optB86b-vdW run on Co4Al3Ge [P4/mmm], (001) in-plane biaxial strain of -2% finished: average DOS within approximately ±0.2 eV of the Fermi level = 0.522 states/eV per atom, spin polarization ratio near the Fermi energy = 7.71 %, largest atomic spin magnetic moment = 0.492 Bohr magnetons
HSE06 hybrid DFT run on FeGeN2 [P63/mmc] finished: average DOS within approximately ±0.2 eV of the Fermi level = 0.174 states/eV per atom, spin polarization ratio near the Fermi energy = -6.45 %, largest atomic spin magnetic moment = 2.032 Bohr magnetons
MS0 run on Ag2CdGeS2Te2 [Fmm2] finished: calculated bandgap = 0.00 eV
MACE-MPA-0 (machine-learned potential) run on Ti4Cu [I4/m] (remark: without LO-TO splitting) finished: highest phonon wavenumber at q = 0 (without LO–TO splitting) = 200 1/cm
HSE06 hybrid DFT run on GdY3O4F4 [Cm] finished: calculated bandgap = 6.52 eV
DFT-LDA run on LiCa2PO [P4/mmm] finished: heat of formation = -2.04 eV atom⁻¹
r2SCAN+rVV10 run on Sn2PtS6 [P-31m] finished: highest Gamma-point phonon wavenumber of the calculated cell = 338.1 1/cm
r2SCAN+rVV10 run on CoSi2 [I4/mcm] finished: heat of formation = -0.24 eV atom⁻¹ [measured: CoSi2 (Fm-3m): formation enthalpy = -102.9 kJ/mol]
DFT-LDA run on ScInPbCl6 [P312] (remark: doubtful: it relaxed to a cell whose proportions differ from the given one's by over 8%) finished: electron band mass = 2.60 m_e
r2SCAN-L run on ordered Si0.5Ge0.25Sn0.25 [R3m], (0001) in-plane biaxial strain of +1.6% finished: atomic volume = 24.7 Å³/atom
WC run on NaMgLaAg [F-43m], at the lattice parameters of CaMgLaAg finished: average DOS within approximately ±0.2 eV of the Fermi level = 1.014 states/eV per atom, Fermi-surface average of vF = 3.123 10⁵ m/s
MACE-MPA-0 (machine-learned potential) run on ordered Hg0.25Mg0.75Te0.5Se0.5 [Cmm2] finished: polycrystalline shear modulus in the Voigt-Reuss-Hill approximation = 14.47 GPa, VRH Young's modulus = 38.43 GPa, highest Gamma-point phonon wavenumber of the calculated cell = 250.4 1/cm, enthalpy of mixing ΔH_mix from the P-43m end members HgMg3Se4 and HgMg3Te4 = 9.876 meV atom⁻¹, ν (Hill average) = 0.328, aggregate compressional wave velocity VP = 3.538 km/s
HSE12s run on ScAuAg [I4mm] finished: incompressibility = 107 GPa
r2SCAN meta-GGA run on BaPb2Te3 [P-3m1], on the lattice of BaSn2Te3 finished: calculated lowest direct bandgap = 1.589 eV
optB88-vdW run on WPtCu [P-6m2] finished: heat of formation = -0.04 eV atom⁻¹
DFT (PBEsol) run on LuZn2SbSO5 [P1] finished: atomic volume = 13.0 Å³/atom